First-principles data

Hg2Mg4SeTe5 [#156], -0.8% strain applied along the [11-20] axis by PBEsol (remark: without LO-TO splitting) → highest optical phonon frequency at Γ 294 cm-1